First-principles data

When H_i in orthorhombic LiSr2Cu3Se4 (lithium strontium copper selenide) [Pmc21, #26] is calculated with the study of a defect (r2SCAN+rVV10, against HSE06's band edges), the formation energy of H_i⁺ at the VBM is 1.47 eV and the defect formation energy for a midgap Fermi level, minimized over the allowed atomic chemical potentials is 1.89 eV.